Computed values

| Compound | Space group | System | Method | Remark | Result |
|---|---|---|---|---|---|
| Ti2CrCo | #225 | (110) facet, 6.3 Å film | r²SCAN | doubtful | DOS near EF (about ±0.2 eV) 0.747 states/eV per atom; spin polarisation in the vicinity of the Fermi level -6.05 %; largest single-site spin moment (m_max) 3.542 μB |
| MgY2CoO6 | #148 | (11-20) facet, 8.1 Å film | GGA-PBEsol | - | DOS near EF (about ±0.2 eV) 0.464 states/eV per atom; spin polarisation in the vicinity of the Fermi level -97.56 %; largest single-site spin moment (m_max) 1.905 μB |
| Ti2MoNi9 | #123 | Ag_Ni defect (site 3 of 4), 1 in 36 | r²SCAN | - | substitution energy E_sub 1.50 eV |
| Sr3NbTi2O9 | #65 | - | PBEsol+DMFT | - | largest paramagnetic-state d-shell local moment at long times 0.273 μB; maximum short-time (τ = 0) d-shell moment 1.461 μB |
| CoPtO4 | #109 | - | r²SCAN | - | DOS near EF (about ±0.4 eV) 0.450 states/eV per atom; largest single-site spin moment (m_max) 0.290 μB |
| RuRhFe2P4 | Pm | - | MACE-MPA-0 (machine-learned potential) | - | bulk modulus K 189 GPa |
| YRh3B2 | #191 | Al_B defect, 1 in 12 | SOGGA | - | DOS near EF (about ±0.4 eV) 0.381 states/eV per atom |
| CaMgP2Se6 | R3 | sheet, 2 layers | rVV10 | - | energy of cleavage 0.33 J m⁻² |
| Fe7Co | #166 | V_Fe^{0} defect (site 3 of 4), 32-atom cell | GAM | - | DOS near EF (about ±0.4 eV) 0.742 states/eV per atom; spin polarisation in the vicinity of the Fermi level -65.69 %; net spin magnetization integrated over the cell 80.22 μB; largest single-site spin moment (m_max) 2.879 μB |
| Zn2SeTe | #156 | Ga_Zn defect (next to 1 Se and 3 Te), 1 in 18 | r²SCAN | - | lattice parameter a 4.176 angstrom; unit-cell edge length c 6.860 angstrom; average distance from the impurity site to the 4 nearest atoms 2.640 angstrom; volume change per atom 1.007 % |
| Ta12FeOsRu2 | #8 | - | MACE-MPA-0 (machine-learned potential) | - | heat of formation -0.18 eV/atom |
| MgAgCu2 | #119 | (100) facet, 3.8 Å film | r²SCAN | - | surface energy γ 1.12 J m⁻² |
| Y5Ag | #123 | (110) facet, 10.0 Å film | GGA-PBEsol | - | work function Φ 2.94 eV |
| RuIrCo3 | #44 | - | GGA-PBEsol | - | magnetic moment 0.40 μB per atom |
| AuZn5 | P21/m | (010) surface, 4.0 Å film | HSE12s | doubtful | work function Φ 3.76 eV |
| CaMg14Zr | #187 | Ca_Mg^{0} defect (next to 2 Ca and 10 Mg), 32-atom cell | GGA-PBEsol | - | DOS near EF (about ±0.4 eV) 0.579 states/eV per atom |